Simulation summary

| compound | case | theory | remark | result |
|---|---|---|---|---|
| amorphous SiO2 with 4.1 OH per nm² | etch step (*O)Si(OH)3 + HF(g) → *OH + SiF(OH)3(g) (HF breaking the last Si-O back bond; once the site has reacted with 2 H2O), at the Si that starts bonded to O at 1.61, O at 1.61, O at 1.63 and O at 1.65 Å, whose 1.63 Å bond breaks, 1.45 nm² cell | transition-state theory on RPBE//r2SCAN+rVV10 | r2SCAN+rVV10 missed its lab check on barriers; one patch of a glass that a learned potential made; one site of one small amorphous model; the surface is metastable, as it has a lower form | log10 of the elementary-step rate per free surface site in s⁻¹ from the gas at p = 1 Torr and T = 25 °C -26.8; log10 of the elementary-step rate per free surface site in s⁻¹ from the gas at p = 1 Torr and T = 250 °C -14.4; log10 of the elementary-step rate per free surface site in s⁻¹ from the gas at p = 1 Torr and T = 600 °C -7.8; log10 k (k in s⁻¹, reaction from the adsorbed state, 25 °C) -23.5; log10 k (k in s⁻¹, reaction from the adsorbed state, 250 °C) -8.4; log10 k (k in s⁻¹, reaction from the adsorbed state, 600 °C) -0.4 |
| Cl-covered Si(001)-2×1 | reaction H2(g) + Cl* → H* + HCl(g) (exchange with a surface group; the two bonds swap partners) at a surface Si atom, 2.36 nm² cell | transition-state theory on r2SCAN+rVV10 | not checked against measurements | common logarithm of the barrier-crossing frequency per free site, in s⁻¹, from the gas at 1 Torr and 400 °C -10.6; common logarithm of the barrier-crossing frequency per free site, in s⁻¹, from the gas at 1 Torr and 600 °C -7.2; common logarithm of the barrier-crossing frequency per free site, in s⁻¹, from the gas at 1 Torr and 800 °C -5.1; common logarithm of the barrier-crossing frequency per free site, in s⁻¹, from the gas at 1 Torr and 1000 °C -3.5 |